Relaxed structures from a DFT study of an adatom of Co on free-standing monolayer 1T-HfS2

They can include metastable forms and reference structures, such as a clean host or a free molecule. Learned potentials proposed many of the starting structures, and made any amorphous part.

A slab (CoHf36S72, charge +2, net moment 3 μB), relaxed in rev-vdW-DF2:
109
Lattice="21.7761 0 0 -10.888 18.8586 0 0 0 19" pbc="T T F"
S 19.961 1.036 7.771
S 1.832 1.062 7.809
S 16.315 1.062 7.81
S 0.036 4.196 7.797
S 18.111 4.196 7.797
S -1.815 7.328 7.83
S -3.636 10.474 7.835
S 0.007 10.474 7.835
S -5.45 13.621 7.839
S -1.815 13.624 7.835
S 1.821 13.621 7.839
S 9.073 13.565 7.824
S -7.262 16.765 7.836
S -3.63 16.773 7.847
S 0.001 16.773 7.847
S 3.633 16.765 7.837
S 7.262 16.76 7.806
S 10.884 16.76 7.805
S 5.454 1.069 7.87
S 9.073 1.067 7.88
S 12.693 1.069 7.87
S 3.67 4.206 7.853
S 7.263 4.197 7.908
S 10.884 4.197 7.908
S 14.476 4.206 7.853
S 1.835 7.329 7.856
S 5.457 7.326 7.897
S 9.073 7.328 7.916
S 12.69 7.326 7.896
S 16.311 7.329 7.856
S 3.645 10.468 7.861
S 7.265 10.464 7.888
S 10.881 10.464 7.888
S 14.502 10.468 7.861
S 5.455 13.61 7.853
S 12.692 13.61 7.852
Hf -1.815 3.204 9.099
Hf 1.904 3.185 9.226
Hf 16.242 3.184 9.226
Hf 9.073 15.611 9.176
Hf -10.843 18.85 9.175
Hf 7.214 18.851 9.176
Hf -3.638 6.324 9.287
Hf 0.008 6.325 9.287
Hf 3.645 6.317 9.348
Hf 14.502 6.317 9.348
Hf -5.445 9.444 9.293
Hf -1.815 9.446 9.272
Hf 1.816 9.444 9.293
Hf 5.447 9.427 9.335
Hf 12.699 9.426 9.335
Hf 7.237 12.542 9.337
Hf 10.909 12.542 9.336
Hf -7.248 12.571 9.292
Hf -3.626 12.578 9.282
Hf -0.003 12.577 9.282
Hf 3.619 12.571 9.292
Hf -9.057 15.697 9.286
Hf -5.436 15.711 9.285
Hf -1.815 15.712 9.291
Hf 1.806 15.711 9.286
Hf 5.427 15.697 9.286
Hf -7.23 18.846 9.284
Hf -3.62 18.85 9.308
Hf -0.009 18.85 9.308
Hf 3.6 18.845 9.285
Hf 5.481 3.141 9.362
Hf 9.074 3.146 9.357
Hf 12.666 3.14 9.362
Hf 7.266 6.29 9.374
Hf 10.881 6.29 9.374
Hf 9.073 9.422 9.361
S 3.59 2.091 10.743
S 14.557 2.091 10.744
S -1.815 5.179 10.68
S 1.796 5.212 10.731
S 16.351 5.212 10.731
S -3.62 8.376 10.738
S -0.009 8.376 10.738
S -5.438 11.529 10.742
S -1.815 11.521 10.73
S 1.809 11.529 10.742
S -7.266 14.677 10.74
S -3.632 14.666 10.737
S 0.003 14.666 10.737
S 3.637 14.677 10.74
S 7.285 14.697 10.718
S 10.862 14.697 10.717
S -9.113 17.837 10.705
S -5.458 17.806 10.748
S 1.829 17.806 10.748
S 5.484 17.837 10.706
S -0.004 2.123 10.751
S 7.255 2.075 10.796
S 10.891 2.075 10.796
S 18.15 2.124 10.752
S 5.43 5.235 10.8
S 9.073 5.231 10.817
S 12.716 5.235 10.8
S 3.612 8.392 10.778
S 7.25 8.391 10.806
S 10.897 8.391 10.806
S 14.535 8.392 10.778
S 5.431 11.537 10.774
S 9.073 11.541 10.781
S 12.716 11.537 10.773
S -1.815 17.8 10.756
S 9.074 17.759 10.763
Co 19.963 1.003 11.229

A slab (CoHf36S72, charge +1, net moment 2 μB), relaxed in rev-vdW-DF2:
109
Lattice="21.7761 0 0 -10.888 18.8586 0 0 0 19" pbc="T T F"
S 1.808 1.045 7.811
S 16.339 1.045 7.811
S 19.961 1.049 7.786
S 5.442 1.055 7.828
S 9.073 1.053 7.826
S 12.704 1.054 7.828
S -0.007 4.188 7.812
S 3.644 4.2 7.81
S 7.257 4.195 7.837
S 10.89 4.195 7.837
S 14.503 4.2 7.81
S 18.154 4.188 7.813
S -1.815 7.33 7.824
S 1.819 7.33 7.828
S 5.446 7.331 7.837
S 9.073 7.334 7.845
S 12.701 7.331 7.837
S 16.328 7.33 7.829
S -3.629 10.476 7.821
S -0.001 10.476 7.821
S 3.633 10.475 7.826
S 7.263 10.477 7.836
S 10.884 10.477 7.836
S 14.514 10.475 7.827
S -5.445 13.622 7.821
S -1.815 13.621 7.82
S 1.815 13.622 7.82
S 5.45 13.619 7.827
S 9.074 13.605 7.809
S 12.697 13.619 7.828
S -7.263 16.766 7.822
S -3.631 16.764 7.821
S 0.001 16.764 7.82
S 3.634 16.766 7.822
S 7.259 16.772 7.812
S 10.888 16.772 7.812
Hf -1.813 3.151 9.235
Hf 1.867 3.174 9.201
Hf 16.282 3.172 9.202
Hf 9.073 15.656 9.202
Hf -10.881 18.856 9.234
Hf 7.254 18.856 9.234
Hf 5.466 3.138 9.294
Hf 9.074 3.145 9.278
Hf 12.682 3.138 9.294
Hf -3.631 6.295 9.272
Hf 0.001 6.297 9.272
Hf 3.635 6.308 9.295
Hf 7.262 6.289 9.296
Hf 10.885 6.289 9.296
Hf 14.512 6.307 9.295
Hf -5.439 9.436 9.268
Hf -1.815 9.433 9.272
Hf 1.81 9.436 9.267
Hf 5.445 9.429 9.278
Hf 9.074 9.426 9.296
Hf 12.703 9.429 9.278
Hf -7.251 12.573 9.267
Hf -3.627 12.575 9.27
Hf -0.003 12.574 9.271
Hf 3.621 12.574 9.266
Hf 7.242 12.558 9.292
Hf 10.904 12.557 9.293
Hf -9.066 15.71 9.271
Hf -5.442 15.715 9.271
Hf -1.815 15.713 9.271
Hf 1.812 15.715 9.27
Hf 5.436 15.711 9.271
Hf -7.25 18.856 9.271
Hf -3.626 18.852 9.267
Hf -0.004 18.852 9.267
Hf 3.62 18.856 9.271
S 3.61 2.104 10.709
S 7.26 2.088 10.731
S 10.887 2.088 10.731
S 14.537 2.103 10.709
S -1.815 5.214 10.714
S 1.812 5.218 10.709
S 5.439 5.236 10.734
S 9.073 5.233 10.739
S 12.708 5.236 10.734
S 16.335 5.218 10.71
S -3.628 8.377 10.721
S -0.001 8.377 10.721
S 3.623 8.387 10.731
S 7.253 8.386 10.739
S 10.893 8.385 10.739
S 14.523 8.387 10.732
S -5.443 11.526 10.72
S -1.815 11.524 10.72
S 1.814 11.526 10.719
S 5.437 11.528 10.73
S 9.073 11.531 10.733
S 12.71 11.528 10.731
S -7.263 14.672 10.72
S -3.631 14.669 10.719
S 0.001 14.669 10.719
S 3.633 14.672 10.719
S 7.275 14.681 10.708
S 10.872 14.681 10.709
S -9.094 17.824 10.713
S -5.449 17.813 10.72
S -1.815 17.811 10.72
S 1.82 17.813 10.72
S 5.465 17.823 10.712
S 0.046 2.122 10.771
S 18.102 2.122 10.772
S 9.073 17.761 10.772
Co 19.96 1.049 11.214

A slab (CoHf36S72, net moment 1 μB), relaxed in rev-vdW-DF2:
109
Lattice="21.7761 0 0 -10.888 18.8586 0 0 0 19" pbc="T T F"
S 19.962 1.039 7.806
S 1.813 1.048 7.892
S 5.44 1.046 7.896
S 9.073 1.044 7.892
S 12.706 1.045 7.895
S 16.334 1.048 7.89
S 0.007 4.189 7.882
S 3.625 4.187 7.895
S 7.256 4.191 7.893
S 10.891 4.191 7.891
S 14.521 4.187 7.893
S 18.14 4.187 7.881
S -1.814 7.33 7.896
S 1.813 7.331 7.897
S 5.44 7.333 7.894
S 9.073 7.337 7.893
S 12.706 7.333 7.892
S 16.334 7.331 7.895
S -3.628 10.475 7.897
S -0.001 10.476 7.898
S 3.628 10.479 7.896
S 7.26 10.484 7.897
S 10.886 10.484 7.896
S 14.519 10.479 7.894
S -5.444 13.621 7.898
S -1.814 13.619 7.898
S 1.815 13.621 7.899
S 5.445 13.624 7.9
S 9.073 13.629 7.893
S 12.701 13.624 7.899
S -7.26 16.766 7.901
S -3.63 16.762 7.898
S 0.002 16.762 7.898
S 3.632 16.765 7.901
S 7.256 16.767 7.887
S 10.89 16.767 7.887
Hf 7.259 0.002 9.345
Hf 10.889 0.002 9.345
Hf 14.521 0.005 9.349
Hf 18.163 0.01 9.322
Hf 21.763 0.01 9.326
Hf 1.81 3.145 9.327
Hf 5.438 3.138 9.348
Hf 9.073 3.144 9.334
Hf 12.709 3.139 9.346
Hf 16.339 3.143 9.326
Hf 19.963 3.11 9.297
Hf -0.004 6.277 9.345
Hf 3.627 6.286 9.348
Hf 7.258 6.283 9.34
Hf 10.888 6.284 9.339
Hf 14.52 6.285 9.345
Hf 18.151 6.275 9.342
Hf -5.443 9.425 9.343
Hf -1.815 9.425 9.347
Hf 1.813 9.426 9.344
Hf 5.445 9.428 9.341
Hf 9.073 9.43 9.345
Hf 12.702 9.428 9.339
Hf -7.257 12.573 9.345
Hf -3.629 12.572 9.347
Hf 0 12.572 9.348
Hf 3.628 12.574 9.346
Hf -9.077 15.72 9.347
Hf -5.446 15.718 9.348
Hf -1.815 15.716 9.347
Hf 1.816 15.718 9.349
Hf 5.446 15.722 9.35
Hf 9.073 15.715 9.312
Hf 3.626 0.004 9.351
Hf 7.254 12.576 9.352
Hf 10.892 12.576 9.353
S 0.056 2.118 10.843
S 3.638 2.096 10.794
S 7.264 2.096 10.79
S 10.884 2.096 10.79
S 14.51 2.097 10.792
S 18.092 2.118 10.842
S -1.816 5.206 10.78
S 1.813 5.234 10.794
S 5.444 5.239 10.793
S 9.074 5.238 10.789
S 12.703 5.239 10.791
S 16.333 5.234 10.791
S -3.63 8.374 10.792
S 0 8.374 10.794
S 3.63 8.382 10.794
S 7.258 8.382 10.791
S 10.889 8.382 10.79
S 14.516 8.382 10.791
S -5.445 11.523 10.794
S -1.815 11.521 10.796
S 1.815 11.523 10.796
S 5.443 11.524 10.796
S 9.074 11.528 10.795
S 12.704 11.524 10.794
S -7.262 14.67 10.795
S -3.63 14.667 10.796
S 0 14.668 10.796
S 3.633 14.67 10.797
S 7.267 14.674 10.792
S 10.88 14.674 10.792
S -9.092 17.822 10.793
S -5.445 17.812 10.796
S -1.815 17.812 10.794
S 1.817 17.813 10.796
S 5.463 17.824 10.791
S 9.073 17.776 10.832
Co 19.96 1.071 11.194

A slab (CoHf36S72, charge -1), relaxed in rev-vdW-DF2:
109
Lattice="21.7761 0 0 -10.888 18.8586 0 0 0 19" pbc="T T F"
S 19.961 1.047 7.813
S 1.822 1.054 7.945
S 16.325 1.054 7.944
S 0.009 4.193 7.945
S 7.255 4.186 7.949
S 10.892 4.186 7.949
S 18.138 4.194 7.945
S 5.438 7.332 7.949
S 9.073 7.334 7.943
S 12.709 7.333 7.949
S 7.257 10.483 7.949
S 10.89 10.483 7.949
S 7.261 16.754 7.944
S 10.887 16.753 7.946
S 5.44 1.04 7.96
S 9.073 1.039 7.959
S 12.707 1.04 7.959
S 3.613 4.181 7.96
S 14.533 4.182 7.96
S -1.815 7.333 7.968
S 1.806 7.333 7.96
S 16.34 7.333 7.96
S -3.628 10.477 7.971
S -0.002 10.477 7.971
S 3.622 10.481 7.959
S 14.525 10.481 7.96
S -5.443 13.621 7.971
S -1.815 13.62 7.973
S 1.813 13.621 7.97
S 5.44 13.627 7.959
S 9.074 13.639 7.96
S 12.707 13.627 7.961
S -7.26 16.763 7.969
S -3.63 16.761 7.971
S 0 16.761 7.97
S 3.63 16.764 7.967
Hf 3.605 0.008 9.414
Hf 7.252 0.007 9.417
Hf 10.895 0.007 9.416
Hf 14.542 0.008 9.413
Hf 18.189 0.024 9.37
Hf 21.736 0.023 9.372
Hf 1.763 3.114 9.422
Hf 5.418 3.139 9.398
Hf 9.073 3.144 9.396
Hf 12.729 3.14 9.398
Hf 16.383 3.113 9.422
Hf 19.961 3.095 9.372
Hf -0.005 6.262 9.414
Hf 3.613 6.264 9.398
Hf 7.253 6.283 9.387
Hf 10.893 6.283 9.387
Hf 14.534 6.264 9.399
Hf 18.152 6.26 9.415
Hf -1.815 9.419 9.421
Hf 1.818 9.42 9.417
Hf 5.445 9.428 9.395
Hf 9.073 9.435 9.387
Hf 12.702 9.428 9.397
Hf 16.329 9.419 9.418
Hf -3.632 12.57 9.421
Hf 0.004 12.57 9.42
Hf 3.639 12.575 9.416
Hf 7.268 12.596 9.398
Hf 10.878 12.596 9.399
Hf 14.508 12.575 9.418
Hf -5.453 15.72 9.421
Hf -1.814 15.719 9.42
Hf 1.824 15.721 9.42
Hf 5.463 15.734 9.413
Hf 12.683 15.732 9.414
Hf 9.073 15.772 9.422
S 5.445 5.239 10.847
S 9.073 5.241 10.841
S 12.702 5.238 10.847
S 7.261 8.38 10.841
S 10.885 8.379 10.842
S 5.449 11.52 10.85
S 9.073 11.524 10.847
S 0.033 2.114 10.889
S 3.64 2.093 10.865
S 7.26 2.103 10.851
S 10.887 2.102 10.85
S 14.508 2.093 10.865
S 18.114 2.114 10.889
S -1.815 5.209 10.853
S 1.818 5.248 10.865
S 16.328 5.247 10.866
S -3.63 8.375 10.864
S 0.001 8.375 10.864
S 3.636 8.379 10.85
S 14.51 8.379 10.851
S -5.447 11.523 10.866
S -1.814 11.523 10.869
S 1.818 11.523 10.864
S 12.697 11.52 10.851
S -7.265 14.67 10.864
S -3.631 14.669 10.869
S 0.002 14.668 10.868
S 3.636 14.67 10.862
S 7.252 14.66 10.864
S 10.894 14.66 10.866
S -9.099 17.826 10.853
S -5.449 17.815 10.864
S -1.814 17.815 10.865
S 1.82 17.815 10.863
S 5.469 17.825 10.851
S 9.073 17.773 10.888
Co 19.963 1.047 11.187
